DFT results

r2SCAN+rVV10 run on LaScO3 [P21/m], (001) surface, 12.8 Å film finished: valence band maximum below the vacuum level = 5.5 eV
GGA-PBEsol run on Ba8Pt3Pd2(110) slab [C2/m], 15.3 Å slab (remark: doubtful: the differences between the cells may be largely numerical noise or rounding) finished: WF = 2.3 eV